Calculated properties

Compound, Symmetry, System, Theory, Remark, Result
IrMnZr, "Cmcm, orthorhombic", -, r2SCAN meta-GGA, -, E_form -0.7 eV per atom
Sc₃C, "P3̄m1, trigonal", -, r²SCAN+rVV10, the magnetic order is undecided, max. atomic moment 0.50 μ_B; magnetisation μ0M 0.08 T; modulus of the electron spin polarization P(EF) 0.00 %; ferromagnetic stabilization energy relative to the lowest competing magnetic order 1 meV per magnetic atom
ordered Mg₀.₂₅Cd₀.₇₅Te₀.₉₃₇₅Se₀.₀₆₂₅, "R3m, rhombohedral", -, HSEsol, -, E_form -0.7 eV per atom
Hf₂GeC, "P6₃/mmc, hexagonal", -, r2SCAN meta-GGA, -, bulk modulus B0 165 GPa
Ta₅Sr₃O₁₅, "P4/mbm, tetragonal", -, HSE06 hybrid DFT, -, magnetic moment 0.0 μB per atom
Mn₃NiO₈, "R3̄m, rhombohedral", -, r²SCAN+U+rVV10, -, E_form -1.5 eV per atom
SnPdSe, "P2₁3, cubic", (110) facet, r²SCAN+rVV10, -, γ_surf 1.0 J m-2
Ru₃NiP₂, "Pmc2₁, orthorhombic", (102) facet, r2SCAN meta-GGA, -, H₂O adsorption energy using the regularized-restored SCAN (r²SCAN) functional -0.77 eV; NH₃ adsorption energy using the regularized-restored SCAN (r²SCAN) functional -1.20 eV; E_ads(H₂O) − E_ads(NH₃) (r2SCAN) 0.433 eV